Q: What does r2SCAN give for trigonal AlGa2B3N3P3 in #157?
A: The directionally averaged hole effective mass (harmonic mean) is 0.388 m_e.

Task: estimate the PBE+D3(BJ) result for monoclinic TeSeO6 in #14 (remark: doubtful).
Answer: directionally averaged hole effective mass (harmonic mean) 1.854 m_e

Q: What does rSCAN give for monoclinic Sb3AsO6 in #4?
A: The directionally averaged hole effective mass (harmonic mean) is 1.387 m_e.

Q: What does PBE give for Ag3NbTeS3 in R3m?
A: The directionally averaged hole effective mass (harmonic mean) is 0.712 m_e.

Task: estimate the LDA result for a free-standing 2D crystal of trigonal BAs (boron arsenide) in #156 (4 layers) (remark: doubtful).
Answer: directionally averaged hole effective mass (harmonic mean) 0.539 m_e

Task: estimate the PBE result for triclinic Cs2Zn2B2AsP3O16 in #1 (remark: doubtful).
Answer: directionally averaged hole effective mass (harmonic mean) 5.834 m_e

Task: estimate the PBEsol result for Mg6Al2ScGaO12 in Pm (remark: doubtful).
Answer: directionally averaged hole effective mass (harmonic mean) 3.229 m_e

Task: estimate the r2SCAN result for a free-standing 2D crystal of monoclinic WMoS2Se2 in #8 (1 layer).
Answer: directionally averaged hole effective mass (harmonic mean) 0.529 m_e